{"compound": "Ni3S2(10-11) covered by W2B(001)", "method": "r2SCAN+rVV10", "work of separation (WoS) [J m-2]": 3.96, "minimum atom–atom distance between film and substrate [angstrom]": 2.29, "ΔΦ (W2B relative to Ni3S2) [eV]": 0.34}
{"compound": "Ti0.8Al0.2O1.9/InGaAs2 stack", "method": "dielectric-dependent PBE0", "remark": "a learned potential made the glass; this method failed its lab check", "calculated insulator band gap [eV]": 4.719}
{"compound": "SrAg5(0001)/NiSi3P4(101) stack", "method": "r2SCAN+rVV10 with HSE06 band edges", "remark": "this method failed a lab check: a barrier's change between two metals on one substrate", "Schottky barrier to the conduction band [eV]": 0.62, "Schottky barrier to the valence band [eV]": 0.30}
{"compound": "film of largely disordered LaTc on Al2O3, interfacial oxygen 4.5 nm⁻²", "method": "r2SCAN with HSE06 band edges", "remark": "a learned potential made the glass; doubtful", "Schottky barrier to the valence band [eV]": 5.252}
{"compound": "TbZn(111) covered by YSi(010)", "method": "r2SCAN+rVV10", "work of separation (WoS) [J m-2]": 2.04, "minimum atom–atom distance between film and substrate [angstrom]": 2.51, "ΔΦ (YSi relative to TbZn) [eV]": -1.25}
{"compound": "W3Cr on amorphous HfO2", "method": "r2SCAN with HSE06 band edges", "remark": "a learned potential made the glass; doubtful", "Schottky barrier to the valence band [eV]": 4.039}
{"compound": "KNbO3/Ba0.5Pb0.5Ti0.75Ge0.25O3 interface, strained to Ba0.5Pb0.5Ti0.75Ge0.25O3 (001)", "method": "a dielectric-dependent hybrid with spin–orbit coupling", "valence band offset ΔE_v (positive if lower in Ba0.5Pb0.5Ti0.75Ge0.25O3) [eV]": -0.822, "calculated E_g(KNbO3) [eV]": 2.944, "calculated E_g(Ba0.5Pb0.5Ti0.75Ge0.25O3) [eV]": 2.634}
{"compound": "amorphous SiO2/predominantly crystalline HfO2 with an oxide layer of 75% barium and 25% lanthanum", "method": "r2SCAN with HSE06's opening", "remark": "a learned potential made the glass", "calculated slab band gap [eV]": 4.743}
{"compound": "H_i at the SiO2/Si(111) interface (graded interface model)", "system": "1.95×10¹⁴ per cm²", "method": "r²SCAN", "remark": "another sort of site lies lower; an idealized interface; this method failed its lab check", "segregation energy relative to bulk silicon [eV]": -0.15}
{"compound": "Mg0.8Y0.2O1.1/4H-SiC stack", "method": "dielectric-dependent PBE0", "remark": "a learned potential made the glass", "calculated insulator band gap [eV]": 5.653}
{"compound": "Si(111) covered by Sc5Si3, with segregated Ga", "method": "r2SCAN with HSE06 band edges", "remark": "this method failed its lab check", "Schottky barrier to the conduction band [eV]": 0.16, "Schottky barrier to the valence band [eV]": 0.96}
{"compound": "R-3m CdCN2(01-12) on F-43m ZnTe(100)", "method": "r2SCAN+rVV10", "work of separation (WoS) [J m-2]": 0.52, "minimum atom–atom distance between film and substrate [angstrom]": 1.99, "interface dipole Δ [eV]": -0.61}